When the Cl_{O} defect (next to 1 Cr) in orthorhombic CrIn₂SbO₈ in Cmmm (site fraction 1/16) is calculated with HSE12, the net μ_spin per cell is 3 Bohr magnetons and the largest local spin magnetic moment μ_spin is 2.101 Bohr magnetons.

We ran GGA-PBEsol on a neutral Ni-on-As antisite in NiBiAsO5 in P-1 (32-atom cell) and found that its net μ_spin per cell is 9 Bohr magnetons and its largest local spin magnetic moment μ_spin is 1.472 Bohr magnetons.

We ran r²SCAN+rVV10 on the Ru_{In} defect in β-indium monoselenide in P6₃/mmc (site fraction 1/16) and found that its net μ_spin per cell is 1 Bohr magnetons and its largest local spin magnetic moment μ_spin is 0.668 Bohr magnetons.

We ran DFT-LDA on Si substituting for Al (next to 4 Sb) in In2AlAsSb2 in P3m1 (25% Si) (remark: doubtful) and found that its net μ_spin per cell is 0.001 Bohr magnetons and its largest local spin magnetic moment μ_spin is 0.000 Bohr magnetons.

When the neutral V_{Ag} defect in a sheet of Ag₂RuBr₆ (36-site supercell) is calculated with WC, the net μ_spin per cell is 9 Bohr magnetons and the largest local spin magnetic moment μ_spin is 1.162 Bohr magnetons.

We ran CAM-B3LYP on the As_{Si} defect in orthorhombic antiperovskite Sr₃SiO (site fraction 1/8) (remark: doubtful) and found that its net μ_spin per cell is 1 Bohr magnetons.

When the Zn_{In} defect (next to 2 S and 2 Se) in tetragonal AgIn₅S₄Se₄ in P4̄2m (site fraction 1/10) is calculated with GGA-PBEsol (remark: doubtful), the net μ_spin per cell is 0.304 Bohr magnetons and the largest local spin magnetic moment μ_spin is 0.027 Bohr magnetons.

We ran r²SCAN+D4 on the neutral V_{Bi} defect in monoclinic bismuth sulfide bromide in P2₁/m (24-site supercell) and found that its net μ_spin per cell is 1 Bohr magnetons and its largest local spin magnetic moment μ_spin is 0.293 Bohr magnetons.

We ran TASK on the neutral Cuᵢ defect in trigonal CaMg₂S₃ in P3̄m1 (24-site supercell) (remark: doubtful: the moment doesn't fit the electron count, so bands are partly filled on this k-mesh) and found that its net μ_spin per cell is 0.557 Bohr magnetons and its largest local spin magnetic moment μ_spin is 0.037 Bohr magnetons.

We ran vdW-DF-cx on the S_{F} defect in monoclinic CsHgFCl₂ in P2₁/m (site fraction 1/6) and found that its net μ_spin per cell is 1 Bohr magnetons and its largest local spin magnetic moment μ_spin is 0.710 Bohr magnetons.

When N substituting for O (site 3 of 4) in YScTi2O7 in C2 (4.76% N) is calculated with BEEF-vdW, the net μ_spin per cell is 1 Bohr magnetons and the largest local spin magnetic moment μ_spin is 0.542 Bohr magnetons.

We ran r²SCAN on Pt substituting for Sb (site 1 of 2) in hexagonal GeSb4Te7 in P-3m1 (1 in 16) and found that its net μ_spin per cell is 0.999 Bohr magnetons and its largest local spin magnetic moment μ_spin is 0.263 Bohr magnetons.